| Formula | Space group | Theory | Result |
|---|---|---|---|
| LiAuP$_2$ | C2/m | DFT-PBEsol | G$_{VRH}$ 26.67 GPa; VRH-averaged elastic modulus E 66.95 GPa; Poisson's ratio (Hill) 0.255; v$_L$ (polycrystal) 3.677 km s⁻¹; transverse acoustic velocity v$_T$ in polycrystalline form 2.108 km s⁻¹; Debye temperature from elastic wave velocities 264.1 K |
| RhPtNi$_2$ | I$\bar{4}$m2 | MACE-MPA-0 (machine-learned potential) | G$_{VRH}$ 91.59 GPa; VRH-averaged elastic modulus E 242.4 GPa; stiffness matrix element C11 304.7 GPa; stiffness matrix element C12 196.3 GPa; stiffness matrix element C13 180.6 GPa; stiffness matrix element C33 329.5 GPa |